Computed values

Q: What does PBEsol give for MnHgCl2 (C2/m) (+2.4% biaxial strain in the (010) plane)?
A: The (010) out-of-plane strain is -0.701 %.